[PBEsol] Pt4Ag3Sn (I4/mmm): average volume per atom = 16.1 Å3/atom